Calculations on thermal Ru ALD on Ru(10-11) using Ru(C6H6)(chd) followed by O2 (doses: 10 Pa for 2 s then 100 Pa for 10 s, with 5 s purges, chd: 1,3-cyclohexadiene) with a mean-field microkinetic model on RPBE//rev-vdW-DF2 (worse than guessing on published processes) (remark: this model missed its lab check; the model has no sink for the precursor's carbon, so any that stays limits growth; saturation is unsure, as dense layers rebuild the surface; etching; that may be false, as this functional puts deposition too far uphill; etching may be this functional's error) yield a net Ru growth per cycle at 400 °C of -0.65 atoms/nm².
Calculations on the etch step *ZrF + HF(g) → *ZrF-F + H (on 1 O), where F is shared with Zr (HF splitting its H-F bond; once the site has reacted with 1 HF) on m-ZrO2(-111), clean surface (periodic surface cell, 1.33 nm² in area) with r2SCAN+rVV10 (remark: not checked against measurements; a higher saddle may lie on the way; the saddle covers only a later part of the step) yield an Ea from the initial state of the path of 0.06 eV, an apparent activation barrier relative to the separated reactants of -1.49 eV and a largest cumulative energy rise between any state and a later one on the reaction pathway of 0.06 eV.
With rev-vdW-DF2, we obtain for WOCl4* + Si* → WOCl3* + SiCl* on tetragonal WSi2(112) (Si termination, precovered with 14.5 Si per nm²) (slab area 1.24 × 10⁻¹⁴ cm² per cell) (remark: this method missed its lab check on clean surfaces' barriers; the surface itself rearranges; the layer rearranges into a lower form than its reference; the search may have missed a lower arrangement of the layer; only an estimate, as no saddle converged) an activation barrier with respect to the separately adsorbed reactants of 0.86 eV and an Ea,rev (from separately adsorbed products) of 1.84 eV.
With PBEsol, we obtain for the band of the rock of CH3 bonded to N (mixed with the bend of OH bonded to two Al; antisymmetric N-C stretch of CH3 bonded to N; the 2nd highest in wavenumber of 3 such; 2 modes per cell) at the reacting site after the step O-H* + SiMe2(NMe2)2 → O-SiMe2(NMe2)* + HNMe2 on (0001)-oriented α-Al2O3 with a hydroxylated surface (15.3 bridging OH sites/nm²) (computational cell 1.4 nm² in area) (remark: not checked against measurements; the product may have lower forms; rough, from few k-points) an absolute IR intensity A per cell (E ∥ surface, both directions summed) of 42 km/mol.
With r2SCAN+rVV10, we obtain for an antiparallel bilayer of CdI2-type ZnBr2 on ZrSe2 with its upper layer shifted 1/6 of the cell's long diagonal from AbC CbA stacking (ABC notation read from the bottom, anion planes capitalized, common strained lattice, AbC AcB reached at 1/3) (remark: not checked against measurements) an energy measured from that of the AbC AcB stacking sequence of 41.45 meV per unit cell, a vertical separation between the closest atomic planes of neighboring layers of 3.542 Å and a ΔV (top vacuum − bottom vacuum) of 113.2 mV.
Calculations on the ligand redistribution SiBr4(g) + Al(C2H5)3(g) → SiBr3CH2CH3(g) + Al(C2H5)2Br(g) with PBE0-D3(BJ)//ωB97X-D3(BJ) (remark: not checked against measurements) yield a H(TS) − H(separated reactants) at 298 K on the singlet (S = 0) surface of 62.5 kJ/mol.
With LAK on r2SCAN geometries, we obtain for a Ga atom (bonded to 5 O; 3.67 Å from the defect) at interstitial H (charge +1; as a hydroxyl; nearest metals Ga at 2.4 Å, Ga at 2.5 Å, Ga at 3.2 Å, Ga at 3.2 Å and In at 3.5 Å) in amorphous In-Ga-Zn oxide (In:Ga:Zn = 2:3:1) (remark: such values missed their lab check; a learned potential made the glass; includes a lasting rearrangement of the glass) a NQCC C_Q for Ga-71 of -37.1 MHz.
With r2SCAN, we obtain for a Ga atom (neighbours O at 1.84, 1.90, 2.04 and 2.18 Å; H at 1.55 Å; nearest metal Ga at 2.85 Å; 1.55 Å from the defect) at an O vacancy holding one H (charge -1; as H on metal; the missing O was bonded to 3 Ga; nearest metals Ga at 1.7 Å, Ga at 1.8 Å, Ga at 2.2 Å, Zn at 2.9 Å and Ga at 3.1 Å) in non-crystalline Ga-Zn oxide of metal composition Ga:Zn = 2:1 (remark: such values missed their lab check; a learned potential made the glass; metals trap two of the electrons) a NQCC C_Q for Ga-71 of 25.2 MHz and a ηQ of 0.47.
With r2SCAN molecular dynamics, we obtain for one impact of a neutral 5 eV Cl atom on clean TiN(100) surface (normal incidence, on a line 1.08 Å from N at the top and 1.12 Å from Ti 0.2 Å below the top, slab at 0 K, depth measured down from the highest host atom, negative above it) (remark: one trajectory, not a mean) a lattice kinetic energy of the slab at time 1.3 fs of 0.00 eV, a lattice kinetic energy of the slab at time 10.8 fs of 0.13 eV, a lattice kinetic energy of the slab at time 20.3 fs of 0.41 eV, a lattice kinetic energy of the slab at time 34.3 fs of 1.37 eV, a lattice kinetic energy of the slab at time 58.7 fs of 1.81 eV and a lattice kinetic energy of the slab at time 75.8 fs of 1.90 eV.
Calculations on the etch step (*Ge)2(*SiH)Ge• + CH3Cl(g) → (*Ge)2(*SiH)GeCl + CH3(g) (the dangling bond taking Cl from CH3Cl) on (100) surface of Si0.5Ge0.5 in the 2×1 reconstruction with one H at each end of every dimer (simulation box with 1.22 nm² in-plane area) with r2SCAN+rVV10 (remark: its k-points omit Γ, so the gap may be too wide; one random arrangement of the alloy) yield a vacuum-referenced highest occupied eigenvalue of the slab prior to the step of -4.99 eV, an E_LUMO − E_vac of the slab before reaction of -4.10 eV and an E_HOMO of the reacted slab (E_vac = 0, any gas product removed) of -5.39 eV.
Calculations on Cr substituting for La in A-La2O3 (charge -2, spin 5/2, about C1 symmetry, nucleus: Cr with 2 O at 2.03 Å, part of the defect and with the most spin) with r2SCAN on HSE06 geometries (remark: transition-metal guests' couplings missed their lab check; this charge is never the stable one; the ground state is unsure; the orbital term is left out, and may be large; in a test radical the isotropic part was over 25% off the all-electron value) yield an isotropic ⁵³Cr hyperfine coupling constant of -26.8 MHz and a ⁵³Cr dipolar hyperfine coupling A_dip (A∥ = A_iso + 2A_dip) of -0.72 MHz.
With PBEsol on rescaled r2SCAN geometries, we obtain for Cl bound to the Rh vacancy in orthorhombic rhodium silicide (RhSi) (Pnma, #62) (remark: not checked against measurements) a log10 of the vacancy concentration per host atom required to trap 50% of the Cl at 100 °C of -51.5, a log10 of the vacancy concentration per host atom required to trap 50% of the Cl at 400 °C of -28.6 and a log10 of the vacancy concentration per host atom required to trap 50% of the Cl at 800 °C of -18.0.
With HSE06 ΔSCF on r2SCAN+rVV10 geometries, we obtain for a surface Ge atom (bonded to O and 2 Ge, and to O of the adsorbate; 1.6 Å below the adsorbate-free surface's top heavy atom) beside reacted RuO4 (turned into HO4Ru (with H from the slab, on Ge)) on Ge(100)-(2×1) with every dimer capped by one OH and one H, the OH groups aligned on one side of the row (adsorbate coverage of 0.78 per nm²) (remark: its lab check passed, but had no case like this; a 3p hole stands in for the 3d one; other products may be lower) a Ge 3d5/2 BE (vs. E_vac of the adsorbate-free surface, one-point calibration to experiment) of 35.01 eV and a Ge 3d5/2 core-level shift with respect to the substrate line of 1.05 eV.
Calculations on gaseous Ti(CH3CH(CH2)O)(CH3CH(CH3)O)3 with ωB97X-D3(BJ) yield a dipole moment μ of 1.94 D.
Calculations on a H interstitial next to a Si vacancy in quartz (SiO2) (P3221, #154) (ground-state configuration in each charge state) with HSE06 (remark: the supercell may bias an open shell's anisotropy; depends on the cell's size; not checked against measurements) yield a lowest diagonal component of the elastic dipole tensor in its principal axes, for charge state +1 and a Fermi level at the valence band edge (positive if it swells the crystal) of -28.1 eV, a middle of the three eigenvalues of the elastic dipole P, charge state q = +1, Fermi level pinned at the VBM, P > 0 for expansion of -0.2 eV and a largest elastic dipole eigenvalue at charge +1, Fermi energy at the valence-band maximum (positive if the lattice expands) of 9.3 eV.
With HSE06, we obtain for an O vacancy with added S near the interface of amorphous HfO2 on amorphous In2O3 (2.4 Å into the amorphous In2O3 from interface 1) (remark: one site in one model; its depth differs with its charge; this method missed its lab check) an isotropic hyperfine coupling constant A_iso of the 17O nucleus with the most spin density, charge state +1 of -83.7 MHz.
With CCSD(T)//ωB97X-D3(BJ), we obtain for the gas-phase protolysis Ta(CH3)3(NH2)Cl + NH3 → Ta(CH3)3(NH2)2 + HCl (remark: the same calculation in ωB97M-V missed its lab check on transition metals' reaction enthalpies) a reaction enthalpy ΔHr (298 K) of 83.1 kJ/mol.
Calculations on the gas-phase protolysis Ir(acac)3 + HI → Ir(acac)2I + Hacac (Hacac: acetylacetone (enol), acac: acetylacetonate) with transition-state theory with Eckart tunneling on ωB97M-V//ωB97X-D3(BJ) (remark: this method missed its lab check on rates) yield a log10 per-collision reaction probability (HPL, 100 °C) of -16.7, a log10 per-collision reaction probability (HPL, 200 °C) of -13.9, a log10 per-collision reaction probability (HPL, 300 °C) of -12.1 and a log10 per-collision reaction probability (HPL, 400 °C) of -10.9.
With r2SCAN on HSE06 geometries, we obtain for W substituting for Si in β-SiC (3C polytype, charge 0, spin 1, about Td symmetry, nucleus: Si with 4 C at 1.88 to 1.89 Å, 6.18 Å from the atom with the most spin, mean of 12 alike) (remark: the isotropic part lacks core polarization) a ²⁹Si Fermi contact term of -1.44 MHz and a silicon-29 dipolar hyperfine coupling constant (A∥ − A_iso)/2 of -0.10 MHz.
With PBEsol ΔSCF on HSE06 geometries, we obtain for an O atom (bonded to 1 B at 1.35 Å and 1 Si at 1.60 Å with an angle of 151°; bonded to the added B; 4.2 Å into the amorphous SiO2 from the interface) at a Si dangling bond (backed by three O) with B in place of the Si (charge 0; 4.1 Å into the amorphous SiO2 from the interface) in a stack of SiO2 on (110)-oriented Si0.75Ge0.25 strained to match the silicon lattice (remark: atoms' shifts narrowly missed their lab check; one small model of the interface) a core-level shift (CLS) of O 1s from its mean binding energy inside the pristine (defect-free) amorphous SiO2 of 0.02 eV, an O 1s initial-state shift with respect to the average binding energy in the interior of the amorphous SiO2 without the defect of -0.07 eV and an O 1s final-state shift, referenced to the mean peak position in the interior of the pristine amorphous SiO2 of 0.09 eV.
Calculations on Zr substituting for Hf next to Ta substituting for Hf in monoclinic HfO2 (P21/c, #14) (charge 0, spin 1/2, about C1 symmetry, nucleus: Zr with 7 O at 2.04 to 2.28 Å, part of the defect, 3.4 Å from the atom with the most spin) with HSE06 (remark: hardly checked against measurements for such a metal; the isotropic part is numerically unsure by about 3 MHz; the isotropic part lacks core polarization) yield an isotropic component of the ⁹¹Zr hyperfine tensor of 3.59 MHz.
Calculations on the aqueous cleavage of the Si-O bond of SiH(SiH3)2-OH (a cluster model of silicon) by F⁻ (3 further explicit waters, etchant at 1 mol/L, associative path) with DLPNO-CCSD(T)/CBS//B3LYP-D4 plus ωB97M-V/SMD solvation (remark: this method missed its lab check; rough, as its top isn't a saddle) yield a log10 of the per-bond transition state theory rate in s⁻¹ at 25 °C in 1 M etchant of -3.9.
Calculations on the etch step (*N)2(*NH)SiH + HF(g) → (*N)2(*NH)SiF + H2(g) (HF replacing H) on Si-H/NH-terminated β-Si3N4(0001) at 6.0 and 6.0 nm⁻² respectively (simulation box with 1.50 nm² in-plane area) with transition-state theory on r2SCAN+rVV10 (remark: this method missed its lab check on barriers) yield a decadic logarithm of the barrier-crossing frequency per vacant site in s⁻¹ from the gas at 1 Torr and 25 °C of -15.4, a decadic logarithm of the barrier-crossing frequency per vacant site in s⁻¹ from the gas at 1 Torr and 250 °C of -7.6, a decadic logarithm of the barrier-crossing frequency per vacant site in s⁻¹ from the gas at 1 Torr and 600 °C of -3.4, a log10 of the rate constant in s⁻¹ for passage from the adsorbed state through the TS at 25 °C of -13.5, a log10 of the rate constant in s⁻¹ for passage from the adsorbed state through the TS at 250 °C of -2.3 and a log10 of the rate constant in s⁻¹ for passage from the adsorbed state through the TS at 600 °C of 3.6.
Calculations on S migration toward the Si-terminated (011) face of IrSi from below (b < a < c setting, 1.3 S/nm², from the most stable site 2.15–4.3 Å deep to the most stable site within 2.15 Å of the surface) with rev-vdW-DF2 (remark: not checked against measurements; a whole plane shifted sideways, so it may depend on the slab's size) yield an overall activation energy (no ZPE) of 1.32 eV, a ZPE correction to Ea of -0.04 eV and a frequency factor at 300 °C of 1.2e+13 s⁻¹.
With HSE06, we obtain for Hf-on-In substitutional defect near the amorphous HfO2/amorphous In3GaZn2O8 heterointerface (1.5 Å into the amorphous In3GaZn2O8 from interface 1, at a site bonded to 5 O, Fermi level at the VBM of amorphous In3GaZn2O8, against hcp Hf and tetragonal In) (remark: one site in one model; a hybrid's energy for a metal is a doubtful reference; not checked against measurements) a formation energy (q = +1) of -7.63 eV.
With r2SCAN+rVV10, we obtain for Cr-substituted GaN in the rocksalt structure (Cr cation-site fraction 25%) (0 GPa, Ga36Cr12N48 quasirandom supercell, single configuration) (remark: an electronic state is unsure) a cell volume per cation of 18.55 Å^3 and a net spin moment per supercell from a spin-parallel start of 36 μ_B.
Calculations on the reaction SiH3Cl* → SiH3* + Cl* on Si-terminated PtSi(011) (axes b < a < c) precovered with 6.3 Cl per nm² (slab area 1.58 × 10⁻¹⁴ cm² per cell) with harmonic transition-state theory on optB88-vdW//rev-vdW-DF2 (remark: the same calculation in rev-vdW-DF2 missed its lab check on clean surfaces' barriers; the surface itself rearranges) yield a decadic logarithm of the forward rate coefficient in s⁻¹ at 200 °C of -9.1, a decadic logarithm of the forward rate coefficient in s⁻¹ at 300 °C of -5.6, a decadic logarithm of the forward rate coefficient in s⁻¹ at 400 °C of -3.1 and a log10 γ (reaction probability per gas-phase collision with the surface, no blocking by the layer, 300 °C) of -18.3.
Calculations on the gas-phase reaction ReF6 + H2O2 → Re(OOH)F5 + HF with ωB97X-D3(BJ) yield a Δ‡S at 298 K and 1 bar (doublet PES, referenced to separated reactants) of -163.9 J/(mol K) and a ΔZPE‡ (doublet, relative to separated reactants) of 3.9 kJ/mol.
Calculations on Fe on Ga's site next to In on Ga's site in wurtzite GaN (P63mc) (charge +1, spin 2, about Cs symmetry, nucleus: Ga with 4 N at 1.93 to 1.99 Å, 3.24 Å from the atom with the most spin, mean of 2 alike) with PBEsol on HSE06 geometries yield a CQ(⁶⁹Ga) of 11.9 MHz and a N↑ − N↓ in the atom's Voronoi cell of 0.011 electrons.
With LDA + Kubo-Greenwood on PBEsol geometries, we obtain for randomly placed Ni vacancies in Ni3Al (Pm-3m) (12.0 per 100 lattice sites, or 16% of the Ni sites, begun with parallel moments, atoms at rest, averaged over directions) (remark: spin-orbit coupling, which is left out, would probably raise it; any ferromagnetism of this host is weak, and may not be real; a cell changed shape, which a film might not allow) a ρ0↑ (↑ = spin parallel to the starting moments) of 130 uOhm cm and a ρ0↓ (↓ = spin antiparallel to the starting moments) of 130 uOhm cm.
Calculations on substitutional Co in diamond (C) (charge -1, spin 1, about C3v symmetry, nucleus: C with 4 C at 1.52 to 1.56 Å, 2.49 Å from the atom with the most spin, mean of 3 alike) with HSE06 yield a ¹³C isotropic hyperfine parameter a_iso of -4.77 MHz, an axial component b of the carbon-13 hyperfine tensor (A∥ = a + 2b) of 0.72 MHz, a N↑ − N↓ in the atom's Voronoi cell of -0.004 electrons, a s-projected spin magnetization within the atom's PAW sphere of -0.001 electrons and a Np↑ − Np↓ in the atom's PAW sphere of -0.006 electrons.
With binary-encounter-Bethe (BEB) theory on G0W0 levels//ωB97X-D3(BJ), we obtain for gaseous RhH(CO)2 (name: dicarbonylhydridorhodium) (remark: not checked against measurements) a total electron-impact ionization cross section at 8 eV of 0.00361 Å², a total electron-impact ionization cross section at 10 eV of 0.518 Å², a total electron-impact ionization cross section at 12 eV of 1.38 Å², a total electron-impact ionization cross section at 15 eV of 2.73 Å², a total electron-impact ionization cross section at 20 eV of 5.23 Å² and a total electron-impact ionization cross section at 30 eV of 9.07 Å².